Task: estimate the r2SCAN molecular dynamics result for the recoil ejection of CuO from the surface of surface obtained by adding 4.6 O atoms per nm² to bare Cu(111) (7.869 eV outward recoil normal to the surface applied to all of CuO including shared ligands, one trajectory, 9 Cu-Cu and 2 O-Cu bonds to the surface, Cu 1.10 Å below the highest atom, A = 0.66 nm², T = 0 K).
Answer: out-of-plane translational kinetic energy of the CuO group at time 128.42 fs 0.77 eV and out-of-plane translational kinetic energy of the CuO group at time 180.31 fs 0.22 eV